amorphous In-Ga-Zn oxide (In:Ga:Zn = 4:2:3), O atom (of a hydroxyl; neighbours Zn at 1.96 Å (which has 3 O), In at 2.08 Å (6 O); H at 0.970 Å; 0.97 Å from the defect) at an O vacancy holding two H (charge +2; as one H on metal and a hydroxyl; the missing O was bonded to 3 In and 1 Zn; nearest metals In at 2.0 Å, Zn at 2.1 Å, In at 2.3 Å, In at 2.7 Å and Ga at 3.1 Å) by HSE06 ΔSCF on r²SCAN geometries (remark: a learned potential made the glass; without the cell's charged background, about 0.2 eV higher per unit of positive charge) -> EB(O 1s) − ⟨EB(O 1s, defect-free film)⟩ 1.22 eV
4H-carborundum in P6_3mc, No. 186, vacancy–B defect pair (V_{C}–B_{C}), 4H polytype, charge -1, on the C site with 4 Si at 1.89 Å by r2SCAN (remark: such values missed their lab check; the frozen core may make Si's shifts 10 to 20% too large) -> initial-state Si 2p core-level binding energy shift relative to the pristine crystal for an atom 1.2 Å from the defect center -0.88 eV, Si 2p binding energy shift from the defect-free crystal in the initial-state approximation, for one atom 2.3 Å from the defect centre (lower value of 2 site types at this distance) -0.24 eV, initial-state Si 2p core-level binding energy shift relative to the pristine crystal for an atom 2.3 Å from the defect center (higher value of 2 inequivalent site types at that distance) -0.17 eV, initial-state EB(defective) − EB(pristine) for Si 2p, averaged over 2 atoms 2.5 Å from the defect center -1.04 eV, initial-state Si 2p core-level binding energy shift relative to the pristine crystal for an atom 3.1 Å from the defect center -0.30 eV, initial-state Si 2p core-level binding energy shift relative to the pristine crystal for an atom 3.3 Å from the defect center -0.83 eV
AlBrI⁻ + Br dissociation channel of electron attachment to an isolated AlBr2I molecule by CCSD(T)//ωB97X-D3(BJ) (remark: not checked against measurements) -> reaction threshold energy from thermochemistry at 0 K 1.57 eV
reaction cyclo[CH2CHCHCHCHCH]* → C6H6* + H* on Rh(111) precovered with 7.9 CO per nm², 1.01 nm² cell by r²SCAN+rVV10//rev-vdW-DF2 (remark: not checked against measurements; the slab's lower magnetic state isn't used) -> surface reaction energy ΔE, each adsorbate in its own cell -0.73 eV
Pca2₁ HfO2 with 9.38% Mn on cation sites, compensated by vacancies on 4.69% of O sites, stress-free, one quasi-random Hf29Mn3O61 cell by r²SCAN+rVV10 (remark: the polar phase is strongly distorted) -> cell volume per cation 33.03 Å^3, average anion off-centring along the polar direction, relative to the fluorite sites 0.177 Å, M_tot per cell (spin only, FM start) 15 μ_B
aluminium in Fm-3m, No. 225, Si_Al–F_Al pair (with F off-center), 108-site supercell by r2SCAN -> pair separation r(Si–F) for the most stable structure identified 3.23 Å
gas-phase NH2⁺ formation via e⁻ + AlCl(NH2)2 → AlCl(NH2) + NH2⁺ + 2e⁻ by PBE0-D3(BJ)//ωB97X-D3(BJ) (remark: not checked against measurements) -> reaction threshold energy from thermochemistry at 0 K 15.46 eV
moly disilicide in I4/mmm, No. 139, Na solute, rich limits set by the pure elements or spontaneous vacancies, ignoring other compounds by PBEsol on r²SCAN geometries (remark: not checked against measurements; may not be converged with the cell's size; this route is in doubt) -> activation energy for interstitial diffusion at equilibrium under Mo-rich conditions, referenced to the most stable site 7.04 eV, activation energy for interstitial diffusion at equilibrium under Si-rich conditions, referenced to the most stable site 6.77 eV